First-principles data

With rev-vdW-DF2, we obtain for ordered MoS₀.₅Te₁.₅ (#156) a lattice constant a of 3.438 Å and a unit-cell edge length c of 13.61 Å.
Calculations on a sheet of Sn2Ge2Se7O with PW91 (remark: doubtful: it includes the strain energy of another functional's geometry) yield a mixing energy relative to isostructural SnGeO₄ and SnGeSe₄ sheets of 79.39 meV per atom.
Calculations on the (101̄0) ordered Sc₀.₅Ga₀.₅N surface (#166) (3.6 Å thick) with GGA-PBE yield a conduction band minimum below the vacuum level of 3.6 eV.
Calculations on Co₃NiSi₈ (#2) with GGA-PBEsol yield a density of states within about 0.4 eV of the Fermi energy of 0.262 states/eV per atom.
With PBE+D3(BJ), we obtain for a neutral sulfur-site vacancy (VS) in Al₄TeSe₂S (#156) (32-atom supercell, elemental reference states) a formation energy E_f of 4.1 eV.
Calculations on Mg2HgZn2Te5 (R3m) with revPBE+D3(BJ) (remark: doubtful: it includes the strain energy of another functional's geometry) yield an E_f of -0.4 eV per atom.
With DFT-LDA, we obtain for a sheet of SnGeBi4Te8 (C2/m) (2 layers) a calculated band gap of 0.6 eV.
With r²SCAN, we obtain for a lead-for-antimony substitution (PbSb) in a sheet of ScSbSeTe₂ (site fraction 1/7) a calculated widest gap in the density of states around EF of 1.114 eV and a calculated energy separation between the highest filled and lowest empty states of 0.000 eV.